According to DFT (r2SCAN), TiNi₂Be in Fm-3m has a modulus of rigidity (G) of 55 GPa and a Young's modulus of 149 GPa.